Simulation summary

| compound | symmetry | case | method | remark | ¹³C Fermi contact term a [MHz] | dipolar ¹³C hyperfine coupling constant T (A∥ = a_iso + 2T) [MHz] | spin-up minus spin-down electron count in the atom's Voronoi cell [electrons] |
|---|---|---|---|---|---|---|---|
| 3C-silicon carbide | - | Ir_Si center, 3C polytype, charge 0, spin 1/2, about Cs symmetry, nucleus: C with 4 Si at 1.88 to 1.89 Å, 4.77 Å from the atom with the most spin, mean of 2 alike, the 2nd highest in isotropic coupling's size of 4 such | PBEsol on HSE06 geometries | probably depends on the cell's size | 12.5 | 0.59 | 0.008 |
| carbon | Fd-3m | Ge_C-B_C, charge 0, spin 1/2, about C3v symmetry, nucleus: C with 4 C at 1.52 to 1.56 Å, 4.23 Å from the atom with the most spin, mean of 3 alike | PBEsol on HSE06 geometries | - | 5.04 | 2.53 | 0.018 |